Computed values

Q: What does r2SCAN give for a single C atom inserted into amorphous WN (averaged over cells, highest saddle of the easiest percolating path) (remark: a learned potential made the glass)?
A: The d_min(C–host) is 1.70 Å and the nearest-neighbour count of C is 4.7.